Computed values

compound  space group  case  theory  remark  enthalpy of formation [eV atom⁻¹]
SrPdSn4  Cmcm  -  PET-OMAD-S (machine-learned potential)  -  -0.5
triclinic ordered Hg0.4Zn0.6Se0.4S0.2Te0.4  P1  P1-type order, 59% pairs of dissimilar atoms  GGA-PBEsol  -  -0.4
monoclinic HfSeS4  P2/m  -  r2SCAN+D3(BJ)  -  -0.8
orthorhombic AlGaNAs  Pmm2  Pmm2-type order, 22% pairs of dissimilar atoms  PET-OMAD-S (machine-learned potential)  -  -0.4
tetragonal K2SCl4Br2  I4/mmm  -  SCAN  doubtful: it includes the strain energy of another functional's geometry  -1.1
monoclinic ordered In0.75Ga0.25P0.75As0.25  Cm  -  GGA-PBEsol  -  -0.2
tetragonal Ca4AuO5  I4/m  -  MACE-MPA-0 (machine-learned potential)  -  -2.5
PtCu  Pmmn  -  RPA@r2SCAN  doubtful: it includes the strain energy of another functional's geometry  -0.1
tetragonal YAg2Pb2  I4/mmm  -  HSE  -  -0.1
tetragonal Ca2LiGa3Al4  P-4m2  -  WC  -  -0.3
monoclinic C4H7N3S2  P21/c  -  rVV10  -  0.0
orthorhombic Ni4VSi3  Cmm2  -  GGA-PBEsol  -  -0.4